Calculated properties

[WC] Rb2LaYTe4 [P2/m]: computed bandgap energy = 1.43 eV